Calculated properties

1. Al site occupied by Sc in a stack of amorphous Al2O3 between two Mo(110) contacts with an extra 6.2 O per nm², 2.4 Å from the electrode's outer plane at interface 1, at a site bonded to 5 O, 8.9×10¹³ per cm²: DFT-r2SCAN (remark: one site in one model) number of Bader electrons that the electrode gains from the defect 0.02, length of the Sc atom's shortest bond, to O 2.000 Å, Bader charge of the Sc atom 2.02 e
2. ZrSiO4 (I4_1/amd), La-P pair (La_Zr–P_Si), in its lowest form at each charge: HSEsol (remark: not checked against measurements) lowest principal value of the elastic dipole (positive if it expands the crystal) (charge 0) 18.5 eV, middle principal value of the elastic dipole (positive if it expands the crystal) (charge 0) 22.9 eV, highest principal value of the elastic dipole (positive if it expands the crystal) (charge 0) 23.2 eV
3. gaseous FeH2(CO)4, name: tetracarbonyldihydridoiron: binary-encounter-Bethe (BEB) theory on G0W0 levels//ωB97X-D3(BJ) (remark: not checked against measurements) peak total electron-impact ionization cross section 16.2 Å², electron energy at the peak of the ionization cross section 98 eV
4. aqueous oxidation of the Si-Si bond of Si(OH)-Si at a corner of a ten-atom cage cut from silicon and capped with H, as on a (111) face (a cluster model of silicon) by H2SO5, 3 further explicit waters, etchant at 1 mol/L, its parts already together, multistep oxidation: ωB97M-V/C-PCM//B3LYP-D4 (remark: this method missed its lab check; the change with temperature is unreliable) log10 of the Eyring rate per bond in s⁻¹ (80 °C, 1 mol/L of preassociated etchant) -3.4, log10 of the Eyring rate per bond in s⁻¹ (130 °C, 1 mol/L of preassociated etchant) -2.6
5. amorphous form of In2O3, In atom (bonded to 6 O at 2.12 to 2.53 Å), defect-free, quenched sample 5: r2SCAN with semicore states (remark: such values missed their lab check, which had only other elements; a learned potential made the glass) quadrupole coupling C_Q of ¹¹⁵In -165 MHz
6. gas-phase dissociative ionization e⁻ + SeCl(NEt2) → Se(NEt2) + Cl⁺ + 2 e⁻: PBE0-D3(BJ)//ωB97X-D3(BJ) (remark: not checked against measurements) thermochemical threshold energy at 0 K 15.54 eV
7. HN(CH3)2 adsorbate on D0₂₃-type ZrAl3(110), Al termination: rev-vdW-DF2 (remark: this method missed its lab check on binding energies) harmonic free energy of adsorption at 10 Pa (200 °C) 0.04 eV, harmonic free energy of adsorption at 10 Pa (300 °C) 0.29 eV, harmonic free energy of adsorption at 10 Pa (400 °C) 0.53 eV
8. gallium zinc oxide (amorphous, 5 Ga per 1 Zn), O atom (bonded to 2 Ga; 2.53 Å from the defect) at an O vacancy (charge 0; the missing O was bonded to 3 Ga; nearest metals Ga at 1.6 Å, Ga at 1.6 Å, Ga at 2.9 Å, Zn at 3.7 Å and Ga at 3.7 Å): LAK on r2SCAN geometries (remark: such values missed their lab check; a learned potential made the glass) quadrupole coupling C_Q of ¹⁷O -4.57 MHz